{"formula": "tetragonal BeGeN2", "sg": "I-42d", "xc": "LAK", "directionally averaged hole effective mass (harmonic mean) [m_0]": 0.546}
{"formula": "trigonal HfSn2S6", "sg": "P-3m1", "case": "on the lattice of HfSn2Se6", "xc": "rVV10", "remark": "without LO-TO splitting", "highest optical phonon frequency at Γ [cm⁻¹]": 304}
{"formula": "TaCoIr2", "sg": "I-4m2", "xc": "r2SCAN", "E_f [eV per atom]": -0.37}
{"formula": "orthorhombic Al4NAs3", "sg": "Amm2", "case": "+3% biaxial strain in the (010) plane, other dimensions held", "xc": "HSE06", "strain energy [meV atom⁻¹]": 20.16, "⟨σ∥⟩ (tension positive) [GPa]": 5.275}
{"formula": "cubic TaNbCr4", "sg": "F-43m", "xc": "LDA", "mean atomic volume [Å3/atom]": 13.1}
{"formula": "rhombohedral CdMgSSe", "sg": "R3m", "xc": "PBEsol", "E_f [eV per atom]": -0.96}
{"formula": "tetragonal CaYRu2Si2", "sg": "P4mm", "xc": "r2SCAN", "c-axis resistivity scaling figure of merit (ρ0λ) [10⁻¹⁶ Ω m²]": 32.86}
{"formula": "orthorhombic Sc2CoNi5B4", "sg": "Cmmm", "xc": "MACE-MPA-0 (machine-learned potential)", "θD^el [K]": 653.6}